Formula & Space group & Theory & Remark & Lowest optical phonon at the zone centre (negative if imaginary) [cm⁻¹] \\
\hline
Pt5CdSi & P4/mmm & DFT (PBEsol) & - & 59.94 \\
C26H28N4O2 & P21/c & rVV10 & - & 29.28 \\
Ag$_{2}$Br$_{6}$Te & R$\bar{3}$ & MACE-MPA-0+D3(BJ) (machine-learned potential) & - & 23.83 \\
C$_{3}$N$_{2}$Ti$_{6}$ & C2/m & GFN1-xTB (tight binding) & - & 196.0 \\
CsMg4SbBi2 & P4/mmm & MACE-MPA-0+D3(BJ) (machine-learned potential) & - & 42.36 \\
RhCoHgAl intermetallic & F$\bar{4}$3m & r2SCAN meta-GGA & doubtful: the cells may be in different spin or electronic states, so their differences needn't come from the stated change & 151.0 \\
GaMn$_{4}$Nb$_{4}$Ni$_{4}$Si$_{3}$ & P$\bar{4}$3m & r2SCAN meta-GGA & doubtful & 118.5 \\
As$_{3}$Co$_{10}$Mg$_{2}$P & C2 & MACE-MPA-0 (machine-learned potential) & - & 15.02 \\